DFT results

α-cristobalite SiO2(101) with 4.9 single silanols per nm², C atom (in C2H8GaHfO3; bonded to 3 H and Ga; one of 2 alike) of the adsorbed product of the step Hf-O-H* + GaMe3 → Hf-O-GaMe2* + CH4 (earlier: HfCl4 binds at O-H and loses Cl as HCl, then H2O replaces the grafted group's Cl with OH, releasing HCl (three times)), coverage 0.61 per nm² by PBEsol ΔSCF on r2SCAN+rVV10 geometries (remark: not checked against measurements; the product may have lower forms) => ΔEB(C 1s) relative to gas-phase TMGa (C bound to 3 H and Ga) -0.37 eV